Calculations on Yb-doped m-ZrO₂ (P21/c), 18.8 cat% Yb, with 4.69% compensating O vacancies (zero pressure, one Zr₂₆Yb₆O₆₁ SQS) with r2SCAN+rVV10 (remark: the monoclinic phase is strongly distorted) yield a Born effective charge Z* of Yb (average) of 3.84 e, a Born effective charge Z* of Zr (average) of 5.20 e and a Born effective charge Z* of O (average) of -2.59 e.
With HISS, we obtain for interstitial O in amorphous In-Ga-Zn-O with an In:Ga:Zn atomic ratio of 1:3:6 (at a site where it rests at charge 0 as a peroxide ion, with O bonded to Ga at 1.93 Å, Ga at 1.95 Å, and O bonded to Zn at 1.97 Å, Zn at 2.05 Å) (remark: a learned potential made the glass; not checked against measurements, and a related check on crystals missed; a single hole may be bound too weakly; one site in one model; includes a lasting rearrangement of the glass) a (0/−) defect level below the bottom of the conduction band of 1.64 eV, a (−/2−) defect level below the bottom of the conduction band of 1.67 eV, a (0/−) defect level above the top of the valence band of 2.13 eV and a (−/2−) defect level above the top of the valence band of 2.10 eV.
With LAK on r2SCAN geometries, we obtain for Si (Fd-3m) with Al on 1.56% of the Si sites (7.7×10²⁰ cm⁻³) (periodic array of neutral dopants, at the undoped r2SCAN lattice, no spin-orbit coupling) (remark: not checked against measurements) a number of free holes per dopant atom of 1.
Calculations on (1,3-cyclohexadiene)(p-cymene)ruthenium adsorbed on a full inhibitor layer of (dimethylamino)trimethylsilane (bound by SiMe3(NMe2) + H* → SiC3H9* + C2H7N; 2.8 per nm²) on amorphous SiO2 with 4.1 OH per nm² (1.45 nm² cell) with transition-state theory on optB88-vdW//r2SCAN+rVV10 (remark: not checked against measurements; one patch of a glass that a learned potential made; the slab has a lower form; with estimated vibrations) yield a log10 of the rate constant for non-dissociative desorption in s⁻¹ at 150 °C of 8.5, a log10 of the rate constant for non-dissociative desorption in s⁻¹ at 250 °C of 10.5 and a log10 of the rate constant for non-dissociative desorption in s⁻¹ at 350 °C of 11.8.
With DFT (r2SCAN), we obtain for a Zn atom (bonded to 4 O; 3.73 Å from the defect) at an O vacancy (charge +2; the missing O was bonded to 4 Zn; nearest metals Zn at 2.1 Å, Zn at 2.5 Å, Zn at 2.6 Å, Zn at 2.7 Å and Zn at 3.7 Å) in amorphous indium zinc oxide with an atomic In:Zn ratio of 1:5 (remark: such values missed their lab check; a learned potential made the glass; includes a lasting rearrangement of the glass) a C_Q(⁶⁷Zn) of 22.0 MHz and an asymmetry parameter of the nuclear quadrupole interaction of 0.54.
Calculations on the gas-phase dissociative ionization e⁻ + AlFCl2 → AlFCl + Cl⁺ + 2 e⁻ with PBE0-D3(BJ)//ωB97X-D3(BJ) (remark: not checked against measurements) yield a thermochemical onset at 0 K of 17.80 eV.
Calculations on the gas-phase dissociative ionization e⁻ + Ta(SiCl3)Cl4 → TaCl4 + SiCl3⁺ + 2 e⁻ with r2SCAN-D4//ωB97X-D3(BJ) (remark: not checked against measurements) yield a thermochemical onset at 0 K of 9.83 eV.
With a collision-limit estimate on ωB97M-V//PBE0-D3(BJ), we obtain for the gas-phase reaction SiMe3(NSi2H6) → SiMe3 + NSi2H6 (NSi2H6: disilylamido) (remark: not checked against measurements) a common logarithm of an upper bound on the high-pressure-limit rate constant in s⁻¹ at 200 °C of -34.2, a common logarithm of an upper bound on the high-pressure-limit rate constant in s⁻¹ at 300 °C of -24.8 and a common logarithm of an upper bound on the high-pressure-limit rate constant in s⁻¹ at 400 °C of -18.2.
With r2SCAN ΔSCF, we obtain for an O atom (of a hydroxyl; neighbours Zn at 2.03 Å (which has 4 O), Zn at 2.08 Å (4 O), In at 2.28 Å (6 O); H at 0.996 Å; 1.0 Å from the defect) at interstitial H (charge +1; as a hydroxyl; nearest metals Zn at 2.3 Å, Zn at 2.6 Å, In at 2.6 Å, In at 2.6 Å and Ga at 2.8 Å) in amorphous mixed oxide of indium, gallium and zinc in the atomic proportions 5:1:3 (remark: a learned potential made the glass; without the cell's charged background, about 0.2 eV higher per unit of positive charge) a core-electron binding energy shift ΔCEBE of O 1s from the O mean in the defect-free film of 1.39 eV.
Calculations on an In atom (bonded to 5 O at 2.05 to 2.30 Å) in amorphous InGaZnO4 of low density (5.53 g/cm³) (defect-free, quenched sample 2) with LAK on r2SCAN geometries (remark: such values missed their lab check, which had only other elements; a learned potential made the glass) yield a ¹¹⁵In C_Q of -205 MHz.
Calculations on an O atom (bonded to 1 Ga and 3 Zn; 2.82 Å from the defect) at interstitial H (charge -1; as H on metal; nearest metals Ga at 1.7 Å, Ga at 1.7 Å, Ga at 2.8 Å, Ga at 3.1 Å and Zn at 3.3 Å) in amorphous mixed oxide of indium, gallium and zinc in the atomic proportions 2:1:1 with HSE06 on r2SCAN geometries (remark: such values missed their lab check; a learned potential made the glass; usually not the lowest form at this charge; the sign means little, as η is near 1) yield an electric quadrupole coupling constant C_Q of the O-17 nucleus of -2.34 MHz.
With ωB97M-V/SMD//B3LYP-D4, we obtain for the aqueous cleavage of the B-O bond of B(OH)2-OSi(OH)3 (a cluster model of borosilicate glass) by OH⁻ with N(CH3)4⁺ (3 further explicit waters, etchant at 1 mol/L, its parts already together, associative path) (remark: this method missed its lab check; the change with temperature is unreliable) a Gibbs free energy of activation ΔG‡ at 80 °C for the greatest climb from the reactants or any previously reached minimum of 35.3 kJ mol⁻¹ and a base-10 logarithm of the per-bond Eyring rate in s⁻¹ at 80 °C and a pre-associated etchant concentration of 1 mol L⁻¹ of 7.7.
With DFT (r2SCAN), we obtain for an O atom (bonded to 1 In and 2 Ga; 2.85 Å from the defect) at interstitial H (charge -1; as H on metal; nearest metals Ga at 1.8 Å, In at 2.0 Å, Ga at 2.8 Å, Ga at 3.0 Å and Ga at 3.2 Å) in amorphous mixed oxide of indium, gallium and zinc in the atomic proportions 2:3:1 (remark: such values missed their lab check; a learned potential made the glass; usually not the lowest form at this charge) an electric quadrupole coupling constant C_Q of the O-17 nucleus of 6.39 MHz and an asymmetry parameter of the nuclear quadrupole interaction of 0.18.
Calculations on HCO* → CH* + O* on Co/Si-terminated CoSi(100) with optB88-vdW//rev-vdW-DF2 (remark: not checked against measurements) yield a Δ_rE for separately adsorbed species of -0.47 eV.
Calculations on the nearest metal to an H on metal at interstitial H (charge -1) in amorphous indium zinc oxide with an atomic In:Zn ratio of 1:3 with r2SCAN ΔSCF (remark: not checked against measurements; a learned potential made the glass; without the cell's charged background, about 0.2 eV higher per unit of positive charge; some sites include a lasting rearrangement of the glass; most sites probably have a lower form) yield an avg. ΔBE(Zn 2p) (15 Zn sites, vs. mean Zn BE of the defect-free film) of 0.11 eV, a Zn 2p binding energy minus its mean value in the defect-free film (minimum over 15 Zn sites) of -0.25 eV, a highest Zn 2p core-level shift among 15 Zn sites, relative to the mean Zn 2p binding energy of the defect-free film of 0.35 eV, a site-averaged zinc 2p core-electron binding energy shift (ΔCEBE) for the 10 sites bonded to 3 oxygen and 1 hydrogen atoms, relative to the zinc mean in the defect-free film of 0.20 eV and a site-averaged zinc 2p core-electron binding energy shift (ΔCEBE) for the 4 sites bonded to 4 oxygen and 1 hydrogen atoms, relative to the zinc mean in the defect-free film of -0.04 eV.
Calculations on the gas-phase reaction SiCp(OMe)3 → SiCp(OMe)2 + OMe with CCSD(T)//PBE0-D3(BJ) (remark: not checked against measurements) yield a bond dissociation energy at 298 K (as an enthalpy) of 514.2 kJ mol⁻¹.
Calculations on the V_Al–Cl complex in OsAl in Pm3̄m, cubic (4 Al and 3 Os around Cl, with one Os hop giving V_Os + Os_Al) with RPBE on rescaled r2SCAN geometries (remark: not checked against measurements; the lone vacancy reconstructs, with one Os atom moved from its own site to a site of Al) yield a binding energy E_b between the vacancy and the Cl interstitial (zero-point vibrations omitted, positive if binding is favourable) of 4.35 eV and a Cl–vacancy binding energy (relative to interstitial Cl, positive for attraction, with r2SCAN ZPE correction) of 4.38 eV.
Calculations on the reaction cyclo[C(C(CH2)(CH3))CHCHC(CH3)CHCH]* → cyclo[C(C(CH)(CH3))CHCHC(CH3)CHCH]* + H* on Ru(10-11) with harmonic transition-state theory on optB88-vdW//rev-vdW-DF2 (remark: the same calculation in rev-vdW-DF2 missed its lab check on barriers) yield a log10 of the forward rate coefficient in s⁻¹ at 200 °C of 9.4, a log10 of the forward rate coefficient in s⁻¹ at 300 °C of 10.1, a log10 of the forward rate coefficient in s⁻¹ at 400 °C of 10.6, a common logarithm of the rate constant of the back reaction in s⁻¹ per site, at 300 °C and unit coverages of 7.5 and a log₁₀ of the surface reaction probability per collision from the gas phase at 300 °C of 0.0.
Calculations on wurtzite AlN with Hf on 2.08% of the cation sites and C on 2.08% of the anion sites (stress-free, one quasi-random Al47HfCN47 cell) with r2SCAN+rVV10 yield a mean Born effective charge of C, ⊥ c of -2.39 e and an average Born effective charge of C along the c axis of -3.26 e.
With r2SCAN+rVV10, we obtain for a C atom (in C9H21O3Ti; bonded to 3 H and C; one of 6 alike) of the adsorbed product of the step O-H* + Ti(OiPr)4 → O-Ti(OiPr)3* + iPrOH on hydroxylated monoclinic HfO₂(1̄11) surface (2.3 terminal OH/nm², 2.3 bridging OH/nm²) (adsorbate coverage of 0.76 per nm²) (remark: the product may have lower forms) an internuclear distance of the carbon-hydrogen bond of 1.09 angstrom, a d(C–C) of 1.51 angstrom and a vertical offset Δz from the highest non-H atom of the pre-adsorption surface of 2.0 angstrom.
With RPBE on rescaled rev-vdW-DF2 geometries, we obtain for O substituting for one Si atom at a depth of 3.3 Å in Ni/Si-terminated NiSi(010) (b < a < c setting, O relaxes off-site) (remark: the same calculation in rev-vdW-DF2 missed its lab check on pure metals) an incorporation energy of O in place of Si (vs. gaseous H₂O less H₂ for O, crystalline Si for the removed atom) of 3.20 eV and a ΔE_seg (this site minus the equivalent site at 5.0 Å depth) of -0.11 eV.
Calculations on the dissociation of SbCl₃(NH₃) into SbCl₂(NH₃) and Cl in the gas phase with PBE0-D3(BJ)//ωB97X-D3(BJ) (remark: not checked against measurements) yield a bond dissociation energy (BDE) at 0 K of 3.45 eV.
With B2GP-PLYP-D3(BJ)//ωB97X-D3(BJ), we obtain for the gas-phase ion-pair formation e⁻ + GaH2(NEtMe) → GaH(NEtMe)⁺ + H⁻ + e⁻ (remark: not checked against measurements) a thermochemical onset at 0 K of 9.15 eV.
With scalar-relativistic LDA, we obtain for a neutral In atom interacting with a neutral Os atom in vacuum (b = 0 trajectory on the lowest electronic state found, as a function of relative translational energy) (remark: not checked against measurements; lacks spin-orbit coupling, which matters here) a closest-approach distance at 1 eV of 1.947 angstrom, a closest-approach distance at 3 eV of 1.877 angstrom, a closest-approach distance at 10 eV of 1.718 angstrom, a closest-approach distance at 30 eV of 1.501 angstrom and a closest-approach distance at 100 eV of 1.231 angstrom.